Simulation summary

## Mg2Cd2S3Se (Cmmm), -2% biaxial strain in the (010) plane
PBEsol+D3(BJ) results
lowest ω_opt(Γ) (< 0 if imaginary): 46.69 cm-1

## indium telluride (InTe) (P-6m2, No. 187), -0.75% biaxial strain in the (0001) plane
PET-OMat-S+D3(BJ) (machine-learned potential) results
remark: without LO-TO splitting
highest Γ-point phonon frequency: 203 cm-1

## WTeO6 (P4mm, No. 99)
PBE results
electron effective mass m*: 0.30 m_0

## Hf2SiN4 (Imma)
PET-OMat-S (machine-learned potential) results
formation energy: -1.23 eV per atom